DFT results

| Formula | System | Theory | Remark | Core-level Hf 4f7/2 binding energy (from the vacuum level of the adsorbate-free surface, calibrated to one measured line) [eV] |
|---|---|---|---|---|
| aminated (001)-oriented monoclinic HfO2 with surface densities of 3.8 nm⁻² for bridging NH2 and 3.8 nm⁻² for bridging OH | surface Hf atom (bonded to 5 O and N, and to F of the adsorbate; 1.1 Å below the adsorbate-free surface's top heavy atom) beside reacted XeF2 (split into Xe (with no bond to the surface) and 2 × F (on Hf)), adsorbate coverage of 0.95 per nm² | PBEsol ΔSCF on r2SCAN+rVV10 geometries | its lab check passed, but had no case like this; the surface is metastable, as it has a lower form; its calibration, in a metal, may not carry over; other products may be lower; less sure for a transition metal in a compound | 20.26 |